formula, symmetry, theory, result
Th₆TcIn₂, "P6̄2m, hexagonal", r2SCAN meta-GGA, main component Vzz of the EFG tensor at Tc 8.12 ×10²¹ V/m²; ηQ(Tc) 0.00; Tc quadrupolar coupling constant CQ (absolute value) 25.3 MHz; highest Tc NQR frequency 4.22 MHz; main component Vzz of the EFG tensor at In 13.1 ×10²¹ V/m²; ηQ(In) 0.00
Y₃Zr₃IrTe₂, "P6̄2m, hexagonal", r2SCAN meta-GGA, main component Vzz of the EFG tensor at Te -13.6 ×10²¹ V/m²; ηQ(Te) 0.00
BaAcTcN₄, "P2₁/m, monoclinic", r2SCAN meta-GGA, main component Vzz of the EFG tensor at Ba -6.80 ×10²¹ V/m²; ηQ(Ba) 0.98; Ba quadrupolar coupling constant CQ (absolute value) 38.8 MHz; highest Ba NQR frequency 22.3 MHz; main component Vzz of the EFG tensor at Ac 23.1 ×10²¹ V/m²; ηQ(Ac) 0.74
La5In4Ga, P4/mmm, r2SCAN meta-GGA, main component Vzz of the EFG tensor at Ga 0.36 ×10²¹ V/m²; ηQ(Ga) 0.00; Ga quadrupolar coupling constant CQ (absolute value) 1.48 MHz; highest Ga NQR frequency 0.740 MHz
YRh₆As₄, "P6̄m2, hexagonal", r2SCAN meta-GGA, main component Vzz of the EFG tensor at Y -2.65 ×10²¹ V/m²; ηQ(Y) 0.00
pyrochlore Y₂Ti₂O₇, -, r2SCAN meta-GGA, main component Vzz of the EFG tensor at Y -13.3 ×10²¹ V/m²; ηQ(Y) 0.00; main component Vzz of the EFG tensor at Ti 4.35 ×10²¹ V/m²; ηQ(Ti) 0.00; Ti quadrupolar coupling constant CQ (absolute value) 26.0 MHz; highest Ti NQR frequency 5.57 MHz
Li₃YPu₂S₆, "C2/m, monoclinic", r2SCAN meta-GGA, main component Vzz of the EFG tensor at Y 1.22 ×10²¹ V/m²; ηQ(Y) 0.02
Co₂O₃F, "Cmce, orthorhombic", r2SCAN+U, main component Vzz of the EFG tensor at F -9.64 ×10²¹ V/m²; ηQ(F) 0.64